First-principles data

r²SCAN gives tetragonal strontium ferrate(VI) (I4_1/amd, #141) a density of 3.75 g/cm³, an energy above competing phases of 72 meV/atom and a cohesive energy of 4.81 eV/atom.